Computed values

| Crystal | Space group | System | Theory | Remark | Result |
|---|---|---|---|---|---|
| Zr₂B | #166 | - | r2SCAN | the magnetic order is undecided | largest atom-resolved magnetic moment 0.06 μB; saturation magnetic polarisation J_s 0.00 T; magnitude of the spin polarisation of the Fermi-level density of states 0.00 %; ferromagnetic stabilization energy relative to the lowest competing magnetic order -5 meV per magnetic atom |
| Pt₂YSi (100) | #62 | - | r2SCAN | - | vacuum work function 2.84 eV |
| CdMgGe₂P₄ | #82 | - | r2SCAN | - | density ρ 3.79 g/cm³; formation energy ΔE_cp relative to the most competing phases 0 meV/atom; E_coh 3.30 eV atom⁻¹ |
| BiLiGe₃Te₅ | #160 | - | r2SCAN+D4 | - | volume per atom 28.5 Å3/atom |
| GaBaF₅ | #19 | - | r2SCAN | - | compression modulus 47 GPa |
| HgSbAs (010) | #24 | - | r2SCAN+rVV10 | perhaps lowered by a distortion | surface formation energy 0.43 J m-2 |
| Co₆HfLaB₄ | #47 | - | r2SCAN | - | density ρ 9.18 g/cm³; formation energy ΔE_cp relative to the most competing phases 85 meV/atom; E_coh 5.65 eV atom⁻¹; D(E_F) 0.21 per eV per atom |
| LaIn3S6 | P21/m | (10-1) surface | r2SCAN | - | surface formation energy 0.17 J m-2 |